First-principles data

Formula	Symmetry	Case	Method	Remark	Result
monoclinic Ti5NbC3	No. 12	-	r2SCAN	-	energy of formation -0.7 eV per atom
orthorhombic ScTi2N2	No. 71	(001) facet	r²SCAN+rVV10	-	work function 2.6 eV
K2Y4Cu4Se9	C2/m	neutral Se vacancy	r2SCAN	-	change of the net moment by a vacancy 0.00 μB
orthorhombic PrSnGe	No. 63	-	r²SCAN+rVV10	4f moments left out	net moment 0.0 μB per atom
orthorhombic PtSiSb	No. 61	-	r2SCAN	-	bulk modulus 135 GPa
Ta5W4	I4/mmm	face: (1 1 0)	r2SCAN	-	surface energy of the lowest termination of (110) 2.63 J/m²; work function of the lowest termination of (110) 4.93 eV
Hf2ZnN	Cmcm	(150) surface	r2SCAN	-	surface energy 1.8 J/m²
rhombohedral ZnSn(BO3)2	No. 148	-	HSE06	-	calculated least direct gap 5.54 eV
orthorhombic Ca2InN	No. 63	(150) facet	LDA	-	surface energy 0.7 J/m²
double perovskite Ba2ScNbO6	-	-	r²SCAN+rVV10	-	energy of formation -3.5 eV per atom
TiGaSi	Cmcm	(151) surface	RPBE	-	adsorption energy of N by RPBE -1.04 eV
Cs2Ag2TiS4	P42/mcm	-	r2SCAN	-	energy of formation -1.2 eV per atom